DFT results

tetragonal CaSc₂Pt₃ (No. 123) by HSE12s → calculated bandgap energy 0.00 eV
Mn2P (I4/mcm) by LDA (remark: without LO-TO splitting) → highest Γ-point phonon frequency 527 cm-1
hexagonal cesium magnesium tribromide (CsMgBr₃) (No. 194) by LDA → calculated min. direct gap 3.807 eV
orthorhombic NbGa (No. 63) by vdW-DF3-opt2 → ΔEf -0.34 eV atom⁻¹